We ran r²SCAN with HSE06's shift on non-crystalline Ge0.34Se0.28Te0.28As0.1 (remark: a learned potential made the glass) and found that its refractive index at 1550 nm is 3.613.
We ran r²SCAN with HSE06's shift on non-crystalline Se0.43Te0.29Ge0.22Ag0.06 (remark: a learned potential made the glass) and found that its refractive index at 1550 nm is 3.273.
We ran r²SCAN with HSE06's shift on non-crystalline Se0.49As0.29Ge0.22 (remark: a learned potential made the glass) and found that its refractive index at 1550 nm is 2.930.
When non-crystalline Sb0.56Te0.33S0.11 is calculated with r²SCAN with HSE06's shift (remark: a learned potential made the glass), the refractive index at 1550 nm is 5.257.
When non-crystalline Te0.58Si0.28Se0.14 is calculated with r²SCAN with HSE06's shift (remark: a learned potential made the glass), the refractive index at 1550 nm is 2.885.
We ran r²SCAN with HSE06's shift on amorphous Ge19As15S66 (remark: a learned potential made the glass) and found that its refractive index at 1550 nm is 2.152.
We ran r²SCAN with HSE06's shift on non-crystalline germanium-antimony-tellurium (25 at.% Ge, 25 at.% Sb and 50 at.% Te) (remark: a learned potential made the glass) and found that its refractive index at 1550 nm is 5.129.
When non-crystalline Te0.55Ge0.25Sb0.2 is calculated with r²SCAN with HSE06's shift (remark: a learned potential made the glass), the refractive index at 1550 nm is 4.907.
When non-crystalline Sb0.53Se0.47 is calculated with r²SCAN with HSE06's shift (remark: a learned potential made the glass), the refractive index at 1550 nm is 4.395.
We ran r²SCAN with HSE06's shift on non-crystalline As0.42Te0.37Ge0.21 (remark: a learned potential made the glass) and found that its refractive index at 1550 nm is 4.150.
We ran r²SCAN with HSE06's shift on amorphous Ge33Se36Te31 (remark: a learned potential made the glass) and found that its refractive index at 1550 nm is 3.157.
When non-crystalline Ge0.44Te0.37Ga0.19 is calculated with r²SCAN with HSE06's shift (remark: a learned potential made the glass), the refractive index at 1550 nm is 4.245.
We ran r²SCAN with HSE06's shift on amorphous As13Ge5Te82 (remark: a learned potential made the glass) and found that its refractive index at 1550 nm is 4.956.
We ran r²SCAN with HSE06's shift on non-crystalline Ge0.48Te0.36Se0.16 (remark: a learned potential made the glass) and found that its refractive index at 1550 nm is 4.410.
When amorphous Ge32Sb12Se56 is calculated with r²SCAN with HSE06's shift (remark: a learned potential made the glass), the refractive index at 1550 nm is 3.126.
We ran r²SCAN with HSE06's shift on non-crystalline Se0.5Te0.26Ge0.15As0.09 (remark: a learned potential made the glass) and found that its refractive index at 1550 nm is 3.015.
When amorphous Si31Se37Te32 is calculated with r²SCAN with HSE06's shift (remark: a learned potential made the glass), the refractive index at 1550 nm is 2.454.
We ran r²SCAN with HSE06's shift on non-crystalline Sb0.37Se0.33Ge0.3 (remark: a learned potential made the glass) and found that its refractive index at 1550 nm is 4.610.
When non-crystalline germanium-arsenic-tellurium (10 at.% Ge, 40 at.% As and 50 at.% Te) is calculated with r²SCAN with HSE06's shift (remark: a learned potential made the glass), the refractive index at 1550 nm is 4.193.
When amorphous Ge26Sb12Se43S19 is calculated with r²SCAN with HSE06's shift (remark: a learned potential made the glass), the refractive index at 1550 nm is 2.711.
When non-crystalline Te0.45Ge0.42As0.13 is calculated with r²SCAN with HSE06's shift (remark: a learned potential made the glass), the refractive index at 1550 nm is 4.701.
When non-crystalline Se0.54Te0.27In0.19 is calculated with r²SCAN with HSE06's shift (remark: a learned potential made the glass), the refractive index at 1550 nm is 3.678.
We ran r²SCAN with HSE06's shift on non-crystalline Se0.47Ge0.25S0.14Te0.14 (remark: a learned potential made the glass) and found that its refractive index at 1550 nm is 2.537.
When non-crystalline Te0.51Ge0.25As0.24 is calculated with r²SCAN with HSE06's shift (remark: a learned potential made the glass), the refractive index at 1550 nm is 4.265.